Calculated properties

Formula & Symmetry & Method & Result \\
\hline
Sb4Te & R-3m, rhombohedral & r2SCAN+D4 & density 6.43 g/cm³; energy above competing phases 35 meV/atom; states at Fermi level 0.29 per eV per atom \\
Ni3Zn2Si & P4/mmm, tetragonal & DFT (r2SCAN) & density 8.16 g/cm³; energy above competing phases 32 meV/atom; cohesive energy 3.94 eV/atom; states at Fermi level 0.42 per eV per atom \\
Ni3Pt3GeSi2 & P-62m, hexagonal & DFT (r2SCAN) & density 12.72 g/cm³; energy above competing phases 55 meV/atom; cohesive energy 5.42 eV/atom; states at Fermi level 0.22 per eV per atom \\
Y2Mg11Si & P4/nmm, tetragonal & DFT (PBEsol) & density 2.46 g/cm³; energy above competing phases 72 meV/atom; states at Fermi level 0.57 per eV per atom \\